Computed values

When VW2C2 [Immm] is calculated with DFT-PBEsol, the θD from elastic constants is 533.0 K.
When Na2MnSnSe4 [I-4] is calculated with DFT-r2SCAN, the θD from elastic constants is 146.1 K.
We ran DFT-PBEsol on ordered FrBr0.75I0.25 [Cmmm] and found that its θD from elastic constants is 88.52 K.
We ran DFT-PBEsol on ordered Mg0.25Cd0.25Zn0.5Te [R3m] and found that its θD from elastic constants is 189.6 K.
We ran DFT-PBEsol on Lu2Sc2InN5 [R3m] and found that its θD from elastic constants is 560.1 K.
When Ga2AlAsSb2 [P3m1] is calculated with DFT-PBEsol, the θD from elastic constants is 278.4 K.
When La2Cu3Si [Pmm2] is calculated with DFT-r2SCAN, the θD from elastic constants is 213.1 K.
We ran DFT-PBEsol on ordered Mg0.5Hg0.25Zn0.25S [P-4m2] and found that its θD from elastic constants is 260.1 K.
When NaSrP [P4/nmm] is calculated with DFT-PBEsol, the θD from elastic constants is 223.8 K.
When SrZrRh2 [P4/mmm] is calculated with DFT-HSE06, the θD from elastic constants is 279.6 K.
When Pd2AuIn [P4/mmm] is calculated with DFT-PBEsol, the θD from elastic constants is 284.5 K.
We ran DFT-PBEsol on Zr2As2O [C2/m] and found that its θD from elastic constants is 359.0 K.
We ran DFT-PBEsol on ordered In0.25Ga0.25Al0.5Sb [Amm2] and found that its θD from elastic constants is 245.4 K.
We ran DFT-PBEsol on YAlO3 [Pmc2_1] and found that its θD from elastic constants is 596.3 K.
When LiGaSe2 [I-42d] is calculated with DFT (LDA), the θD from elastic constants is 238.4 K.
We ran DFT-HSE06 on ordered Sn0.5Ge1.5C [P3m1] and found that its θD from elastic constants is 449.0 K.
We ran DFT (LDA) on InBPAs [P3m1] and found that its θD from elastic constants is 383.2 K.
We ran DFT-PBEsol on RbLiMgS2 [I-4m2] and found that its θD from elastic constants is 283.6 K.
We ran PET-OMat-S (machine-learned potential) on ordered Mg0.4Cd0.2Hg0.2Zn0.2S [Cm] and found that its θD from elastic constants is 257.5 K.
We ran DFT-PBEsol on Cs6OPo2 [P-3m1] and found that its θD from elastic constants is 108.8 K.
We ran DFT-PBEsol on Li2WOF5 [Cm] and found that its θD from elastic constants is 387.9 K.
When Sr3CaN2F2 [R-3m] is calculated with PET-MAD-S 1.6 (machine-learned potential), the θD from elastic constants is 390.3 K.
When Co4In3Ge [Pmmm] is calculated with PET-OMat-S (machine-learned potential), the θD from elastic constants is 298.2 K.
We ran PET-OMAD-S (machine-learned potential) on corundum-type Ga2O3 and found that its θD from elastic constants is 593.1 K. Measurements on Ga2O3 (C2/m) find a Debye temperature of 738 K.